## single Au atom on free-standing monolayer 1H-MoSe$_2$ with a V_MoSe3 vacancy complex (one Mo and three neighbouring Se, cut from the upper face), adatom site after deposition from below
r²SCAN+rVV10 results
remark: this method missed its lab check
Δz from the sheet mid-plane (positive upward): -1.87 Å

## Ca adatom on a free-standing h-BN monolayer with a 21.8° 5-7 grain boundary with B-B bonds, at the transition state for crossing the sheet
r²SCAN+rVV10 results
Δz from the sheet mid-plane (positive upward): 0.12 Å
net Bader charge of Ca: 1.43 e
Hirshfeld magnetic moment of Ca: 0.12 μB
total spin moment M$_{tot}$: 0 μB
d$_{min}$(Ca–N): 2.07 Å
d$_{min}$(Ca–B): 2.26 Å

## Re adatom on a free-standing 1H-TaS$_2$ monolayer containing a single top-layer S vacancy, adatom site after deposition from below
rev-vdW-DF2 results
remark: the same calculation in r2SCAN+rVV10 missed its lab check
Δz from the sheet mid-plane (positive upward): -1.19 Å

## K adatom on a free-standing 1H-NbS$_2$ monolayer containing a single top-layer S vacancy, adatom site after deposition from below
rev-vdW-DF2 results
remark: the same calculation in r2SCAN+rVV10 missed its lab check
Δz from the sheet mid-plane (positive upward): -3.77 Å

## Sn/1T-TiS$_2$ monolayer with one upper-face S monovacancy (one Sn atom, no substrate), where the adatom comes to rest after approaching the upper face
r²SCAN+rVV10 results
remark: this method missed its lab check
Δz from the sheet mid-plane (positive upward): 2.40 Å

## one Al atom on free-standing monolayer h-BN with a 21.8° tilt boundary of pentagons and heptagons, with B-B bonds, at the transition state for passing through
r²SCAN+rVV10 results
Δz from the sheet mid-plane (positive upward): 0.21 Å
net Bader charge of Al: 2.29 e
Hirshfeld magnetic moment of Al: 0.17 μB
total spin moment M$_{tot}$: 1 μB
d$_{min}$(Al–N): 1.75 Å
d$_{min}$(Al–B): 1.94 Å

## one Al atom on free-standing monolayer 1H-WSe2 with two neighbouring Se vacancies in the upper face, where it lands from above
r²SCAN+rVV10 results
remark: this method missed its lab check
Δz from the sheet mid-plane (positive upward): 1.51 Å

## one In atom on free-standing monolayer 1T-HfS2 with one S vacancy in the upper face, where it lands from below
r²SCAN+rVV10 results
remark: this method missed its lab check
Δz from the sheet mid-plane (positive upward): -3.42 Å

## 1H-WS$_2$ monolayer, free-standing, with two side-by-side S vacancies in the upper S plane and one Ni atom, where the adatom comes to rest after approaching the upper face
r²SCAN+rVV10 results
remark: this method missed its lab check
Δz from the sheet mid-plane (positive upward): 1.69 Å

## one Al atom on free-standing monolayer 1H-WS2 with two neighbouring S vacancies in the upper face, where it lands from above
r²SCAN+rVV10 results
remark: this method missed its lab check
Δz from the sheet mid-plane (positive upward): 2.02 Å

## Ir/1T-ZrS$_2$ monolayer with one upper-face S monovacancy (one Ir atom, no substrate), at the transition state for crossing the sheet
r²SCAN+rVV10 results
Δz from the sheet mid-plane (positive upward): 0.25 Å
net Bader charge of Ir: -0.77 e
Hirshfeld magnetic moment of Ir: 0.53 μB
total spin moment M$_{tot}$: 1 μB
d$_{min}$(Ir–S): 2.42 Å
d$_{min}$(Ir–Zr): 2.47 Å

## one In atom on free-standing monolayer 1H-MoS2 with a vacancy of one Mo and three of its S neighbours (cut from the upper face), where it lands from above
r²SCAN+rVV10 results
remark: this method missed its lab check
Δz from the sheet mid-plane (positive upward): 2.72 Å